Calculated properties

Formula; Functional; Remark; Result
H_O centre in a-In2O3 computed in 150-atom cells; HSE06 (relaxed in HSE06); "a learned potential made the glass; not checked against measurements; leaves out levels buried in the valence band; some of its traps are shallow in r2SCAN, and may ionise in a larger cell"; standard deviation among sites of the filled Kohn-Sham defect level, charge state -1 0.21 eV
missing oxygen atom in amorphous In-Sn oxide with an In-to-Sn atomic ratio of 5:1; HSE; "a learned potential made the glass; probably too shallow; leaves out levels buried in the valence band; some of its traps are shallow in r2SCAN, and may ionise in a larger cell"; standard deviation among sites of the filled Kohn-Sham defect level, charge state 0 0.24 eV
amorphous indium antimony oxide (In:Sb = 5:1 in atomic ratio) with interstitial hydrogen; DD-PBE0; "a learned potential made the glass; not checked against measurements; leaves out levels buried in the valence band; some of its traps are shallow in r2SCAN, and may ionise in a larger cell"; site-to-site standard deviation of the filled KS defect state, q = -1, hydroxyl plus two trapped electrons 0.46 eV
O vacancy capturing one H in amorphous In-Si-O (In:Si = 14:1); HSE; "a learned potential made the glass; not checked against measurements; leaves out levels buried in the valence band; some of its traps are shallow in r2SCAN, and may ionise in a larger cell"; standard deviation among sites of the filled Kohn-Sham defect level, charge state -1 0.33 eV